Calculated properties

With r²SCAN, we obtain for molybdenum impurity at the CSL Σ3 (112)[1-10] symmetric tilt boundary in face-centred cubic iridium (solute on the Ir site 0.5 Å away from the interface plane, boundary area of 0.72 nm² per solute atom) (remark: this method missed its lab check) a segregation energy relative to a substitutional site in bulk Ir (negative = favorable segregation) of 0.35 eV.